DFT results

Compound	Case	Functional	Remark	Activation barrier (from the adsorbed state) [eV]	Transition-state energy (relative to the separated reactants) [eV]	Reverse barrier (from the adsorbed products) [eV]	Overall barrier (largest rise from any state to a later one, desorption included) [eV]
low-cristobalite SiO2(101) carrying 4.9 single (Q³) SiOH groups per 100 Å²	reaction O-H* + ScCp3 → O-Sc(C5H5)2* + CpH (first ligand exchange), A_cell = 1.63 nm²	HSE06-D3(BJ)//r²SCAN+rVV10 with a ωB97M-V cluster correction	r2SCAN+rVV10 missed its lab check on barriers	0.40	-0.87	0.95	0.61